HSE06 on r2SCAN geometries gives an In atom (bonded to 6 O; 3.90 Å from the defect) at an O vacancy holding one H (charge +1; as H on metal; the missing O was bonded to 1 In, 1 Ga and 1 Zn; nearest metals In at 1.7 Å, Ga at 2.1 Å, Zn at 2.2 Å, Zn at 2.8 Å and Ga at 3.0 Å) in InGaZnO4 quenched into the amorphous state at 3 K ps⁻¹ (remark: such values missed their lab check, which had only other elements; a learned potential made the glass) a quadrupole coupling C_Q of ¹¹⁵In of 171 MHz.
LAK + Landauer transport gives the asymmetric 48.9° grain boundary (1 -4 0)/(-10 -2 7) (Σ51) in fcc Ir (remark: the same calculation in r2SCAN missed its lab check; a form of nearly equal energy has another resistance) a specific resistance of 0.741 fΩ m², a mean electron reflection probability (incident from the (1 -4 0) grain) of 59.9 %, a mean electron reflection probability (incident from the (-10 -2 7) grain) of 59.5 % and a Landauer conductance per area of 0.8051 ×10¹⁵ S/m².
DD-PBE0 on r2SCAN geometries predicts that an extra Na atom in amorphous Si4O5N2 (Fermi level at mid-gap) (remark: not checked against measurements; a learned potential made the glass) has a most stable charge state of 1 e.
HSE06 hybrid DFT predicts that O_i near the a-Al2O3/a-InGaZnO4 interface (2.3 Å into the amorphous Al2O3 from interface 1, bonded to 1 Al + 1 In + 1 O at charge +1, bonded to 2 Al + 1 In at charge -2) (remark: one site in one model) has a net spin moment (charge state +1) of 1 μB, a length of the O atom's shortest bond, to O (charge state +1) of 1.304 Å, an intrinsic atomic orbital (IAO) charge of the O atom (charge state +1) of -0.22 e and a largest Hirshfeld spin of one atom, on O (charge state +1) of 0.53 μB.
DD-RSH-CAM predicts that Co_i in zinc-blende CdS (remark: this charge state isn't settled) has a distance from the Co atom to its nearest neighbour, S (charge +2) of 2.41 Å.
r2SCAN meta-GGA predicts that vanadium (V, which isn't a vacancy) on Si's site in GeSi3 (space group P-4m2) (an ordered alloy, on the 2g site with 2 Si + 2 Ge neighbours at a mean 2.38 Å) (remark: may be far off, from a poor partition) has a Bader charge of the V atom (defect charge 0) of 0.97 e and a Bader charge of the V atom (defect charge -1) of 0.97 e.
r2SCAN ΔSCF on HSE06 geometries predicts that an O atom (bonded to 4 Al at 1.77 to 2.02 Å; 2.7 Å into the amorphous Al2O3 from the SiO2/Al2O3 interface nearest the channel's lower face) in a stack of Al2O3/SiO2 on Si(001) (remark: atoms' shifts narrowly missed their lab check; one small model of the interface; includes this model's interface dipole) has a core-level O 1s binding-energy shift (relative to the mean line inside the amorphous SiO2 on the channel's upper face) of -0.34 eV.
optB88-vdW//r2SCAN+rVV10 gives the reaction O-[C3H9Si]* + Hf(NMe2)4 → O-Hf(NMe2)3* + [C3H9Si]NMe2 (Hf(NMe2)4 = tetrakis(dimethylamido)hafnium) at a full inhibitor layer of (dimethylamino)trimethylsilane (bound by SiMe3(NMe2) + H* → SiC3H9* + C2H7N; 2.0 per nm²), less one molecule per cell, on β-Si3N4(0001) with 6.0 OH and 6.0 NH per nm² (1.50 nm² cell) (remark: not checked against measurements; the slab has a lower form) a reaction energy (from the separated reactants to the adsorbed products) of -1.41 eV.
r2SCAN-D4//PBE0-D3(BJ) gives the gas-phase reaction Mg(OtBu)2 + H2O → Mg(OH)(OtBu) + tBuOH (remark: not checked against measurements) a reaction enthalpy at 298 K of 1.2 kJ/mol.
PBEsol on r2SCAN+rVV10 geometries gives a wurtzite-phase AlN (0001) layer between two grounded W-terminated WN (0001) contacts (8-cation-plane slab, WN in the NiAs structure epitaxially strained to the slab, atomically abrupt contacts, no domain walls) (remark: the same calculation in HSE06 missed its lab check) an electron barrier (interface that the polarization points away from) of 1.87 eV, an electron barrier (interface that the polarization points toward) of 2.58 eV, a hole barrier (interface that the polarization points away from) of 2.37 eV and a hole barrier (interface that the polarization points toward) of 1.66 eV.
DFT (PBEsol) gives Gd-substituted polar orthorhombic ZrO2 with Gd on 6.25% of cation sites and 1.56% of the O sites vacant to compensate it ((001) film, +1% biaxial strain, Zr30Gd2O63 SQS cell, single domain, axis 1 = long axis, axis 3 ∥ P (fluorite reference)) (remark: not checked against measurements) an elastic constant C44 of 71 GPa, an elastic constant C55 of 67 GPa and an elastic constant C66 of 97 GPa.
ωB97M-V//ωB97X-D3(BJ) predicts that the gas-phase dissociation SbOBr2⁺ (rearranged) → SbBr2 + O⁺ (remark: not checked against measurements) has a dissociation energy at 0 K of 7.92 eV.